First-principles data

r²SCAN+rVV10 run on Al,P co-doped antipolar orthorhombic Pbca Hf0.5Zr0.5O2 with 3.12% Al and 3.12% P on the cation sites, relaxed lattice parameters and positions (zero stress), one Hf15Zr15AlPO64 SQS, no configurational averaging finished: mean Bader charge on Al atoms = 2.60 e, mean Bader charge on Hf atoms = 2.73 e, mean Bader charge on Zr atoms = 2.69 e, mean Bader charge on P atoms = 3.83 e, mean Bader charge on O atoms = -1.37 e
rev-vdW-DF2//r²SCAN+rVV10 run on GaSb (110) surface, otherwise clean, reaction H2(g) + Cl* → H* + HCl(g) (exchange with a surface group; the molecule's H atom bonds to the surface group's Cl atom, and the rest of the molecule stays on the surface) at a surface Ga atom, adjacent Sb-H group, surface supercell of 1.58 nm² (remark: not checked against measurements) finished: adsorption energy before reaction (negative if bound) = -0.07 eV, ΔE_rxn from the separated reactants to the separated products = 1.14 eV, energy of reaction from isolated reactants to adsorbed products, before any product desorbs = 0.71 eV, E_des (product) = 0.44 eV
RPBE on rescaled r²SCAN geometries run on an extra He atom in amorphous Ta2N, in one cell, at the highest saddle of the easiest endless path, with nearby atoms Ta 1.82, Ta 2.05, Ta 2.19 Å away, without zero-point energy (remark: not checked against measurements; one hop may have a higher saddle; for H in metallic glasses such barriers are mostly above the measured ones; a learned potential made the glass) finished: apparent activation energy of He permeation per atom, gas-phase reference = 4.16 eV
ωB97X-D3(BJ) (ωB97X-V for some structures) run on reactant complex of the gas-phase oxidative addition Ru(cymene) + CH3OH → RuH(cymene)(CH3O), triplet; cymene: p-cymene finished: ΔS(298 K, 1 bar) relative to separated reactants = -157.7 J/(mol K)